amorphous Al2O3 surface with F at an areal density of 7.2 atoms/nm², surface F atom (bonded to Al, and to In of the adsorbate; 0.1 Å below the adsorbate-free surface's top heavy atom; one of 2 alike) beside reacted InMe3 (split into C2H6In (on F) and CH3 (on Al)), surface concentration Γ = 0.90 nm⁻² by PBEsol ΔSCF on r2SCAN+rVV10 geometries (remark: its lab check passed, but had no case like this; one small patch, and a learned potential made the glass; the surface is metastable, as it has a lower form; other products may be lower) -> core-level F 1s binding energy (from the vacuum level of the adsorbate-free surface, calibrated to one measured line) 692.49 eV
first intermediate in the aqueous cleavage of the Sn-O bond of Sn(OH)3-OSn(OH)3 (a cluster model of SnO2) by F⁻, 4 further explicit waters, etchant at 1 mol/L, a path on which the metal first binds the new group; at this point: with the bond whole and a new group other than water on the metal by B3LYP-D4/C-PCM -> Sn-O distance (bond to the leaving group) 2.373 Å, Sn-F distance (new bond) 2.023 Å, angle between the new bond and the bond to the leaving group 179 degrees
pristine Ru(0001), reaction HfCp(NMe2)3 → C11H22HfN3* + H* (by C-H scission; HfCp(NMe2)3 = (cyclopentadienyl)tris(dimethylamido)hafnium) at a full inhibitor layer of butanoic acid (bound by nPrCOOH → C4H7O2* + ½ H2; 6.3 per nm²), 1.57 nm² periodic slab model by rev-vdW-DF2//r2SCAN+rVV10 (remark: not checked against measurements; a surface atom is drawn up, over an unknown barrier; from a constrained structure, not a true saddle) -> transition-state energy (relative to the separated reactants) 7.71 eV, activation barrier (from the adsorbed state) 8.25 eV, shift of the transition-state energy by the inhibitor (inhibited less uninhibited surface, each at its best site) 10.04 eV
gas-phase reaction Hf(CH3)2Cp2 + Si(O)(OSiH3)3 → Hf(CH2)(CH3)Cp2 + Si(OH)(OSiH3)3, second reactant: a molecular model of a non-bridging oxygen, which is an Si-O radical; surface modeled: silica by r2SCAN-D4//ωB97X-D3(BJ) (remark: not checked against measurements) -> reaction enthalpy at 298 K -101.4 kJ/mol